{"compound": "amorphous phase of In-Ga-Zn-O with 2:1:1 cation stoichiometry", "system": "O atom (bonded to 2 In and 1 Ga; 3.71 Å from the defect) at interstitial H (charge +1; as a hydroxyl; nearest metals Zn at 2.3 Å, Zn at 2.3 Å, In at 2.6 Å, Ga at 2.8 Å and In at 3.0 Å)", "method": "LAK on r2SCAN geometries", "remark": "such values missed their lab check; a learned potential made the glass", "¹⁷O C_Q [MHz]": 4.52}
{"compound": "a-InGaZnO₄ (cooling rate 3 K/ps)", "system": "O atom (bonded to 2 In and 1 Ga; to 3 In and 1 Ga without the defect; 3.45 Å from the defect) at an O vacancy (charge 0; the missing O was bonded to 3 In; nearest metals In at 1.7 Å, In at 2.1 Å, In at 2.4 Å, Ga at 2.9 Å and Ga at 3.5 Å)", "method": "HSE06 on r2SCAN geometries", "remark": "such values missed their lab check; a learned potential made the glass", "¹⁷O C_Q [MHz]": 3.45}
{"compound": "amorphous In-Ga-Zn oxide (In:Ga:Zn = 3:1:2)", "system": "O atom (bonded to 2 Ga and 1 Zn; to 1 In, 2 Ga and 1 Zn without the defect; 3.29 Å from the defect) at interstitial H (charge +1; as a hydroxyl; nearest metals Zn at 2.5 Å, In at 2.5 Å, Zn at 2.7 Å, In at 2.8 Å and Ga at 3.5 Å)", "method": "r2SCAN", "remark": "such values missed their lab check; a learned potential made the glass; includes a lasting rearrangement of the glass", "¹⁷O C_Q [MHz]": 4.53, "EFG asymmetry parameter η": 0.13}
{"compound": "amorphous In2O3", "system": "O atom (bonded to 4 In; 3.29 Å from the defect) at an O vacancy holding one H (charge +1; as H on metal; the missing O was bonded to 3 In; nearest metals In at 2.1 Å, In at 2.3 Å, In at 3.1 Å, In at 3.7 Å and In at 3.9 Å)", "method": "r2SCAN", "remark": "such values missed their lab check; a learned potential made the glass; includes a lasting rearrangement of the glass", "¹⁷O C_Q [MHz]": -2.45, "EFG asymmetry parameter η": 0.44}
{"compound": "amorphous phase of In-Ga-Zn-O with 2:1:2 cation stoichiometry", "system": "O atom (bonded to 2 In and 1 Zn; to 2 In and 2 Zn without the defect; 3.66 Å from the defect) at interstitial H (charge +1; as a hydroxyl; nearest metals In at 2.5 Å, Zn at 2.7 Å, In at 2.8 Å, Ga at 2.9 Å and In at 3.1 Å)", "method": "LAK on r2SCAN geometries", "remark": "such values missed their lab check; a learned potential made the glass", "¹⁷O C_Q [MHz]": 4.55}
{"compound": "amorphous Ga₂O₃ (a-Ga₂O₃)", "system": "O atom (bonded to 3 Ga; 2.58 Å from the defect) at an O vacancy holding one H (charge -1; as H on metal; the missing O was bonded to 4 Ga; nearest metals Ga at 1.9 Å, Ga at 2.1 Å, Ga at 2.2 Å, Ga at 2.3 Å and Ga at 3.2 Å)", "method": "HSE06 on r2SCAN geometries", "remark": "such values missed their lab check; a learned potential made the glass; metals trap two of the electrons, and in HSE06 such forms are almost never as stable as charge +1", "¹⁷O C_Q [MHz]": 5.33}
{"compound": "amorphous phase of In-Ga-Zn-O with 4:1:1 cation stoichiometry", "system": "O atom (bonded to 2 In and 1 Ga; 2.77 Å from the defect) at an O vacancy holding one H (charge +1; as H on metal; the missing O was bonded to 3 In and 1 Ga; nearest metals In at 2.2 Å, In at 2.3 Å, Zn at 2.8 Å, In at 2.8 Å and Ga at 3.3 Å)", "method": "r2SCAN", "remark": "such values missed their lab check; a learned potential made the glass", "¹⁷O C_Q [MHz]": 5.00, "EFG asymmetry parameter η": 0.23}
{"compound": "indium zinc oxide (amorphous, 5 In per 1 Zn)", "system": "O atom (neighbours In at 2.05 Å (which has 4 O), In at 2.06 Å (6 O), In at 2.07 Å (6 O); 2.53 Å from the defect) at interstitial H (charge -1; as H on metal; nearest metals Zn at 1.6 Å, In at 1.9 Å, In at 2.9 Å, Zn at 3.1 Å and In at 3.5 Å)", "method": "r2SCAN", "remark": "such values missed their lab check; a learned potential made the glass; usually not the lowest form at this charge", "¹⁷O C_Q [MHz]": 5.65, "EFG asymmetry parameter η": 0.06}
{"compound": "amorphous In-Ga-Zn oxide (In:Ga:Zn = 5:1:3)", "system": "O atom (bonded to 1 Ga and 2 Zn; 2.65 Å from the defect) at an O vacancy holding one H (charge -1; as H on metal; the missing O was bonded to 1 Ga and 2 Zn; nearest metals Zn at 2.0 Å, Zn at 2.0 Å, Ga at 2.1 Å, In at 2.6 Å and Ga at 3.3 Å)", "method": "HSE06 on r2SCAN geometries", "remark": "such values missed their lab check; a learned potential made the glass; metals trap two of the electrons, and in HSE06 such forms are almost never as stable as charge +1", "¹⁷O C_Q [MHz]": 4.54}
{"compound": "gallium zinc oxide (amorphous, 1 Ga per 2 Zn)", "system": "O atom (bonded to 1 Ga and 2 Zn at 1.78 to 1.96 Å), undefected host, quenched structure no. 2", "method": "HSE06 on r2SCAN geometries", "remark": "such values missed their lab check; a learned potential made the glass", "¹⁷O C_Q [MHz]": 5.67}
{"compound": "amorphous phase of In-Ga-Zn-O with 1:3:6 cation stoichiometry", "system": "O atom (bonded to 1 Ga and 2 Zn; 3.46 Å from the defect) at an O vacancy (charge 0; the missing O was bonded to 2 Ga and 1 Zn; nearest metals Ga at 1.3 Å, Ga at 1.7 Å, Zn at 2.3 Å, Ga at 3.1 Å and Zn at 3.1 Å)", "method": "r2SCAN", "remark": "such values missed their lab check; a learned potential made the glass", "¹⁷O C_Q [MHz]": 4.90, "EFG asymmetry parameter η": 0.38}
{"compound": "indium zinc oxide (amorphous, 1 In per 3 Zn)", "system": "O atom (bonded to 1 In and 3 Zn; 3.15 Å from the defect) at an O vacancy holding two H (charge 0; as two H on metals; the missing O was bonded to 1 In and 3 Zn; nearest metals Zn at 2.1 Å, Zn at 2.1 Å, Zn at 2.3 Å, In at 2.3 Å and Zn at 3.2 Å)", "method": "LAK on r2SCAN geometries", "remark": "such values missed their lab check; a learned potential made the glass", "¹⁷O C_Q [MHz]": 1.87}
{"compound": "amorphous In-Ga-Zn oxide (In:Ga:Zn = 3:1:1)", "system": "O atom (bonded to 2 In and 1 Ga; 3.74 Å from the defect) at an O vacancy (charge 0; the missing O was bonded to 2 In and 1 Ga; nearest metals Ga at 1.6 Å, In at 1.9 Å, In at 2.6 Å, In at 3.5 Å and In at 3.7 Å)", "method": "HSE06 on r2SCAN geometries", "remark": "such values missed their lab check; a learned potential made the glass; it may ionize in a larger cell", "¹⁷O C_Q [MHz]": 5.76}
{"compound": "amorphous phase of In-Ga-Zn-O with 2:3:1 cation stoichiometry", "system": "O atom (of a hydroxyl; neighbours Ga at 1.86 Å (which has 4 O), Ga at 2.18 Å (5 O); H at 0.990 Å; 0.99 Å from the defect) at interstitial H (charge -1; as a hydroxyl; nearest metals Ga at 2.5 Å, Ga at 2.6 Å, Ga at 2.6 Å, In at 2.9 Å and In at 2.9 Å)", "method": "LAK on r2SCAN geometries", "remark": "such values missed their lab check; a learned potential made the glass; it may ionize in a larger cell; metals trap two of the electrons, and in HSE06 such forms are almost never as stable as charge +1", "¹⁷O C_Q [MHz]": 5.04, "EFG asymmetry parameter η": 0.84}
{"compound": "amorphous phase of In-Ga-Zn-O with 1:3:2 cation stoichiometry", "system": "O atom (bonded to 1 In and 2 Ga; 3.87 Å from the defect) at an O vacancy holding two H (charge +2; as one H on metal and a hydroxyl; the missing O was bonded to 1 In, 1 Ga and 2 Zn; nearest metals Ga at 1.7 Å, Zn at 2.1 Å, Zn at 2.3 Å, In at 2.8 Å and Ga at 3.5 Å)", "method": "HSE06 on r2SCAN geometries", "remark": "such values missed their lab check; a learned potential made the glass", "¹⁷O C_Q [MHz]": 4.61}
{"compound": "amorphous phase of In-Ga-Zn-O with 4:2:3 cation stoichiometry", "system": "O atom (bonded to 3 In and 1 Zn; 2.60 Å from the defect) at interstitial H (charge -1; as H on metal; nearest metals In at 1.8 Å, In at 2.0 Å, Ga at 2.1 Å, In at 2.6 Å and In at 3.5 Å)", "method": "r2SCAN", "remark": "such values missed their lab check; a learned potential made the glass; usually not the lowest form at this charge", "¹⁷O C_Q [MHz]": 2.64, "EFG asymmetry parameter η": 0.57}
{"compound": "indium zinc oxide (amorphous, 1 In per 5 Zn)", "system": "O atom (bonded to 3 Zn; to 4 Zn without the defect; 2.55 Å from the defect) at an O vacancy holding one H (charge +1; as H on metal; the missing O was bonded to 1 In and 4 Zn; nearest metals Zn at 1.8 Å, Zn at 2.2 Å, In at 2.2 Å, Zn at 2.6 Å and Zn at 2.7 Å)", "method": "LAK on r2SCAN geometries", "remark": "such values missed their lab check; a learned potential made the glass", "¹⁷O C_Q [MHz]": 3.06}
{"compound": "indium gallium oxide (amorphous, 1 In per 1 Ga)", "system": "O atom (bonded to 2 In and 2 Ga at 1.86 to 2.53 Å), undefected host, quenched structure no. 4", "method": "r2SCAN with semicore states", "remark": "such values missed their lab check; a learned potential made the glass", "¹⁷O C_Q [MHz]": 4.00}
{"compound": "amorphous phase of In-Ga-Zn-O with 5:1:6 cation stoichiometry", "system": "O atom (bonded to 2 In and 1 Zn; to 1 In, 1 Ga and 1 Zn without the defect; 2.05 Å from the defect) at an O vacancy holding one H (charge -1; as H on metal; the missing O was bonded to 1 In, 1 Ga and 1 Zn; nearest metals In at 1.7 Å, In at 2.0 Å, In at 2.3 Å, Zn at 2.3 Å and Zn at 3.7 Å)", "method": "HSE06 on r2SCAN geometries", "remark": "such values missed their lab check; a learned potential made the glass; the structure isn't a minimum in HSE06; metals trap two of the electrons, and in HSE06 such forms are almost never as stable as charge +1", "¹⁷O C_Q [MHz]": 3.96}
{"compound": "amorphous Ga-Zn oxide (Ga:Zn = 5:1)", "system": "O atom (bonded to 2 Ga and 1 Zn; 3.37 Å from the defect) at interstitial H (charge -1; as a hydroxyl; nearest metals Ga at 2.6 Å, Zn at 2.7 Å, Ga at 3.1 Å, Ga at 3.2 Å and Ga at 3.3 Å)", "method": "r2SCAN", "remark": "such values missed their lab check; a learned potential made the glass; metals trap two of the electrons, and in HSE06 such forms are almost never as stable as charge +1; includes a lasting rearrangement of the glass", "¹⁷O C_Q [MHz]": 5.28, "EFG asymmetry parameter η": 0.07}
{"compound": "amorphous phase of In-Ga-Zn-O with 2:2:1 cation stoichiometry", "system": "O atom (bonded to 3 In and 1 Ga; 2.78 Å from the defect) at interstitial H (charge -1; as H on metal; nearest metals In at 1.8 Å, In at 1.9 Å, Ga at 2.7 Å, Ga at 3.2 Å and In at 3.4 Å)", "method": "HSE06 on r2SCAN geometries", "remark": "such values missed their lab check; a learned potential made the glass; usually not the lowest form at this charge", "¹⁷O C_Q [MHz]": 3.33}